First-principles data

Ag2OF (space group C2/m) by r2SCAN meta-GGA => total magnetic moment per atom 0.00 μB per atom
Cr2GeTe3 (space group P-3) by r2SCAN+rVV10 (remark: the magnetic order is undecided) => total magnetic moment per atom 1.08 μB per atom